With DFT-r2SCAN, we obtain for Pr2Mn3Cu9As7 [P-6] a plasma energy ħω_p of 1.13 eV, an rms Fermi velocity ⟨v_F²⟩^(1/2) of 3.08 ×10⁵ m/s, a ρλ of 124 ×10⁻¹⁶ Ω m², a lowest plasma frequency ω_p of 0.88 eV, a largest principal plasma frequency of 1.51 eV and a ρ_0λ along the best axis of 69.4 ×10⁻¹⁶ Ω m².
Calculations on In4AtBr3 [Cmmm] with r2SCAN+rVV10 yield an E(VB) − E(VB−1) of 0.11 eV.